First-principles data

Crystal & Space group & Functional & Result \\
\hline
LiAgIrF6 & C2/c & r2SCAN & electron effective mass at 23° from [101] 3.4 m_0; electron effective mass along b 10 m_0; electron effective mass at 13° from [10−1] 42 m_0 \\
Y-Pd-Al compound YPd2Al9 & #141 & r2SCAN & hyperbolic spectral bandwidth Δ(ħω) 0.00 eV; avg. Im ε_inter for λ from 800 to 2500 nm 74 \\